DFT results

ZnAgNiLa₂ (space group P2₁/m, No. 11), (100) slab, Zn termination above Ag
functional: DFT (r2SCAN)
E_vac − E_F: 3.31 eV

NbP₂S₆ (space group P1, No. 1)
functional: r2SCAN+rVV10
calculated energy gap: 0.49 eV

diamond cubic silicon (space group Fd3̄m, No. 227), Sb at a substitutional site paired with In at a substitutional site
functional: hybrid DFT (HSE06)
remark: shallow levels aren't counted
most favorable charge state for all E_F from VBM to CBM: 0 e

Co4Ga3Al (space group P4/mmm), Al and Ga on each other's sites, charge: 0
functional: DFT (r2SCAN)
energy cost of swapping two nearby atoms: -0.01 eV

SnAu₂Cs₂S₄ (space group Fddd, No. 70), (010) slab, 2 S termination above Cs₂Au₂Sn, from the bulk band edges
functional: hybrid DFT (HSE06)
electron affinity: 3.11 eV

AgYBaSe₂S (space group Cmcm, No. 63), (130) slab, Ag termination above BaS
functional: r2SCAN+rVV10
mean of the two principal surface stresses (tension positive): 0.7 N/m

ZnBa₃ON₂ (space group P4/mmm, No. 123), (001) slab, Ba termination above N, from the bulk band edges
functional: hybrid DFT (HSE06)
remark: The ionisation energy lies outside the usual range, so it may be wrong
valence band maximum below the vacuum level: 1.40 eV

AlGa₃P₄ (space group I4̄2m, No. 121), aluminum–gallium anti-site defect pair, charge: 0
functional: DFT (r2SCAN)
energy cost of swapping two nearby atoms: -0.01 eV

monoclinic ZrO2 (space group P21/c), La on Zr's site next to Ta on Zr's site
functional: hybrid DFT (HSE06)
remark: the host may rearrange around La_Zr–Ta_Zr(+2); the host may rearrange around La_Zr(+1)
association energy for (La_Zr-Ta_Zr)•• formed from La_Zr• + Ta_Zr• (> 0 is attractive): 0.08 eV

lead sesquioxide (space group R3̄, No. 148), (011̄8) slab, a half layer of O termination above Pb, a half layer of O and Pb
functional: DFT (r2SCAN)
E_surf: 0.41 J/m2

YCd₄O₁₀B₃ (space group Cm, No. 8), (010) slab, O termination above B
functional: DFT (r2SCAN)
out-of-plane displacement of outer oxygen atoms (positive away from the slab centre): -0.21 angstrom

lithium hexafluoroantimonate (space group R3̄, No. 148), H interstitial, under the most favorable growth conditions for the defect
functional: r2SCAN with HSE06 band edges
formation energy E_f of the defect with charge +1 for a Fermi level at the top of the valence band: -3.70 eV
formation energy E_f of the defect with charge 0 for a Fermi level at the top of the valence band: 2.18 eV
formation energy E_f of the defect with charge -1 for a Fermi level at the top of the valence band: 8.51 eV

Ga2AlVO6 (space group C2/c), (100) surface, ending in Ga over O
functional: r2SCAN+U
m_loc of the uppermost V sites: 1.45 μB

Sr2Pt2Cd (space group Immm), (101) surface, ending in Cd over Sr
functional: DFT (r2SCAN)
E_vac − E_F: 3.22 eV

V4As3 (space group C2/m), (10-1) surface, ending in As over V and VAs
functional: DFT (r2SCAN)
E_surf: 1.35 J/m2

magnesium tin nitride (space group Pna2₁, No. 33), Co incorporated on the Sn sublattice
functional: r2SCAN with HSE06 band edges
number of unpaired electrons per defect of charge +2: 1
number of unpaired electrons per defect of charge +1: 0.00
number of unpaired electrons per defect of charge 0: 5
number of unpaired electrons per defect of charge -1: 4